First-principles data

Crystal  Symmetry  Method  Result
Ta2Pd  Fmmm, #69  r²SCAN  lightness in the CIE L*a*b* color space 82; a* value -1; CIELAB b* 4; chroma C* 4
CaIrZnGe  R3m  r²SCAN  ρλ product along the least favorable axis 122 ×10⁻¹⁶ Ω m²
Hf2MoC3  P-3m1, #164  r²SCAN  Hf 5d PDOS per atom integrated over occupied states 2.8; Mo 4d PDOS per atom integrated over occupied states 4.8; C 2p PDOS per atom integrated over occupied states 3.3; C 2p-band center vs. E_F (occupied states) -3.91 eV
KCe(NH2)4  C2/c, #15  r²SCAN  energy separation to the next valence band of the same spin 0.00 eV; splitting between the highest spin-up and highest spin-down valence states 2.58 eV
La3Sn2Ge2  Immm, #71  r²SCAN  mean imaginary dielectric constant ε₂ due to interband transitions at wavelengths of 800 to 2500 nm 29
K2[B(OH)3](C2O4)  Pnma, #62  r2SCAN+rVV10  computed minimum direct band gap 3.99 eV
InGeO3  C2/c  r²SCAN  C11 150 GPa; C12 81.8 GPa; C13 61.9 GPa; C22 155 GPa; C23 67.3 GPa; C33 165 GPa
C3HAg2N3O3  C2/c  r2SCAN+rVV10  shear modulus of elasticity 20.5 GPa; modulus of elasticity 54.7 GPa; transverse contraction ratio 0.33; density 4.36 g/cc; B 37.0 GPa; universal elastic anisotropy (A_U) 13
TbCo3B2  P6/mmm, #191  r²SCAN  terbium 5d density of states at the Fermi energy per eV per terbium atom 0.20; cobalt 3d density of states at the Fermi energy per eV per cobalt atom 0.40; boron 2p density of states at the Fermi energy per eV per boron atom 0.19
C10H12Cu2N10O2  P21/c, #14  r2SCAN+rVV10  Cu 3d PDOS per atom integrated over occupied states 9.3; band center ε_3d − E_VBM of occupied Cu states -1.98 eV; C 2p PDOS per atom integrated over occupied states 2.4; band center ε_2p − E_VBM of occupied C states -5.59 eV; O 2p PDOS per atom integrated over occupied states 4.7; band center ε_2p − E_VBM of occupied O states -4.12 eV
La6GeAs3P2  C2/m, #12  r2SCAN+rVV10  reflectivity for light of wavelength 450 nm 28 %; reflectivity for light of wavelength 550 nm 30 %; reflectivity for light of wavelength 633 nm 31 %; reflectivity for light of wavelength 650 nm 31 %
Ba2ZnV2O8  P21/c, #14  r2SCAN shifted to the HSE06 gap  refractive index at 589 nm for light polarized along c 1.96; b-axis refractive index at 589 nm 1.99; refractive index n_a at 589 nm 1.99
Nb6MnFe  I4/mmm, #139  r²SCAN  formation enthalpy 0.05 eV atom⁻¹
Tl2BaSnTe4  I-42m, #121  r2SCAN+rVV10  energy offset between the first and second valence bands 0.64 eV
C8H12N2O3  P21, #4  r2SCAN+rVV10  hole effective mass along the b axis 3.3 mₑ; hole mass along an axis tilted 18° from [10−1] 4.7 mₑ; hole mass along an axis tilted 11° from [101] 8.8 mₑ
Rb2Sc2Bi2S  I4/mmm, #139  r2SCAN+rVV10  bandgap calculated with spin–orbit coupling (SOC) 0.00 eV
K2ThBr4Cl2  C2/m  r2SCAN+rVV10  volume 34.1 A^3/atom
NaTl2NpBr8  P2/m, #10  r2SCAN+rVV10  Np spin moment magnitude (with SOC) 2.76 μ_B
Y2CrTcSi2C  Cm, #8  r²SCAN  ⟨q_Bader⟩(Y) 1.71 e; ⟨q_Bader⟩(Cr) 0.61 e; ⟨q_Bader⟩(Tc) -0.40 e; ⟨q_Bader⟩(Si) -0.99 e; ⟨q_Bader⟩(C) -1.65 e
C15H5BBr6F2N2  C2/c, #15  r2SCAN+rVV10  unsigned quadrupole coupling constant (QCC) of N 2.34 MHz; highest nuclear quadrupole resonance frequency of nitrogen 2.11 MHz; V_zz(F) 14.8 ×10²¹ V/m²; η_Q(F) 0.06
La4Sn2O  I4/mmm  r²SCAN  mean Bader atomic volume of lanthanum 25.9 Å^3; mean Bader atomic volume of tin 46.5 Å^3; mean Bader atomic volume of oxygen 13.8 Å^3
Fr2RbZrOF5  I4mm  r2SCAN shifted to the HSE06 gap  refractive index extrapolated to infinite wavelength 1.59; high-frequency relative permittivity 2.52; real part of the complex refractive index at 589 nm 1.60; optical birefringence (λ → ∞) 0.068; birefringence Δn at 589 nm 0.074; Abbe number 62
Rb2LiEuBr6  Fm-3m  HSE06  computed minimum direct band gap 1.47 eV
Li2ZnI4  Pnma, #62  r2SCAN+rVV10  V_zz(Zn) -0.76 ×10²¹ V/m²; η_Q(Zn) 0.14; unsigned quadrupole coupling constant (QCC) of Zn 2.24 MHz; highest nuclear quadrupole resonance frequency of zinc 0.669 MHz
KAgZrTeSeS  P21/m, #11  r2SCAN+rVV10  V_zz(Zr) -4.03 ×10²¹ V/m²; η_Q(Zr) 0.76; unsigned quadrupole coupling constant (QCC) of Zr 17.1 MHz; highest nuclear quadrupole resonance frequency of zirconium 4.72 MHz; V_zz(Te) 15.0 ×10²¹ V/m²; η_Q(Te) 0.84
Ca5GaAl2  I4/mcm, #140  r²SCAN  shortest Al–Al distance 2.53 Å; Ca–Al nearest-neighbor distance 3.23 Å; Ca–Ga nearest-neighbor distance 3.36 Å
Cs2MnSiSe4  Fddd, #70  r2SCAN+rVV10  Si–Se nearest-neighbor distance 2.29 Å; Mn–Se nearest-neighbor distance 2.51 Å; Cs–Se nearest-neighbor distance 3.63 Å
Ge2SiAs3  C2/m, #12  r2SCAN+rVV10  C44 25.4 GPa; C55 20.2 GPa; C66 32.4 GPa; C15 15.0 GPa; C25 8.4 GPa; C35 20.1 GPa
Mg3ZrRh3  Cmmm, #65  r²SCAN  volume 17.6 A^3/atom
BaHBr  P4/nmm  r2SCAN+rVV10  V_zz(Ba) 2.32 ×10²¹ V/m²; η_Q(Ba) 0.00; unsigned quadrupole coupling constant (QCC) of Ba 13.2 MHz; highest nuclear quadrupole resonance frequency of barium 6.62 MHz; V_zz(H) -0.026 ×10²¹ V/m²; η_Q(H) 0.00
Hf3Ni2Ru  P4/mmm  r²SCAN  C11 292 GPa; C12 114 GPa; C13 127 GPa; C33 255 GPa; C44 46.9 GPa; C66 54.3 GPa
Ca2LaNiPt8  R-3m, #166  r²SCAN  volume 18.1 A^3/atom